Simulation summary

zincblende gallium phosphide, Ge substitutional on Ga (Ge_{Ga}) / DD-RSH-CAM / nearest-neighbour distance d_NN of Ge (neighbour: P), charge +1: 2.34 Å / distance of the Ge atom from the lattice site, charge +1: 0.01 Å / nearest-neighbour distance d_NN of Ge (neighbour: P), charge 0: 2.38 Å / distance of the Ge atom from the lattice site, charge 0: 0.11 Å / nearest-neighbour distance d_NN of Ge (neighbour: P), charge -1: 2.41 Å / distance of the Ge atom from the lattice site, charge -1: 0.55 Å